First-principles data

With DFT (r2SCAN), we obtain for Y on Ti's site in amorphous TiSi (mean over sites) (remark: not checked against measurements; a learned potential made the glass) a substitution energy relative to bulk Y and bulk Ti of 0.64 eV.

With rev-vdW-DF2, we obtain for the surface reaction N$_2$H$_4$(ads) → 2 NH$_2$(ads) on Ir(111) with PF$_3$ preadsorbed at a coverage of 2.9 nm⁻² (supercell area of 1.03 nm²) (remark: this method missed its lab check on clean surfaces' barriers; the barrier may be too low, as DFT didn't follow the whole path; any barrier to entering the layer is left out) an E$_a$,app (from the gas-phase reactant) of -1.49 eV.